Cu₂HgSiS₃Te (space group Cm), antimony-for-mercury substitution, on 1 of 4 sublattice sites by PBEsol+D3(BJ) -> calculated gap between filled and empty levels 0.000 eV
InPO4 (space group I-4) by HSE12s (remark: doubtful) -> hole mass (harmonic mean over directions) 3.998 m_e
MgGaAlSe₂STe (space group P1) by PBEsol (remark: doubtful: two programs disagree under PBEsol) -> hole mass (harmonic mean over directions) 1.091 m_e
Ti₂Al₃, (100) thin film, slab thickness ca. 8 Å, Miller indices {110} in the underlying cubic lattice, Ge substitution at the outermost Al positions by PBEsol -> density of states within about 0.2 eV of the Fermi level 0.804 states/eV per atom
(001)-oriented KLiO surface (space group Cmce), 12.8-Å-thick slab by GAM -> ionization potential 4.16 eV
(112̄0)-oriented InBP₂ surface (space group P3m1), 9.0-Å-thick slab by r²SCAN -> electron affinity 4.16 eV
(112̄0)-oriented Bi₂Sb₂Te₃ surface (space group R3̄m), 8.7-Å-thick slab by HSE06 -> ionization potential 4.51 eV
MnCo₂Ni₁₂ (space group C2/m) by r²SCAN -> density of states within about 0.4 eV of the Fermi level 1.051 states/eV per atom, spin polarisation near the Fermi level -71.55 %, largest spin moment on one atom 3.434 μB, energy of mixing from CoNi4 and MnNi4 in the R-3m structure -19.84 meV/atom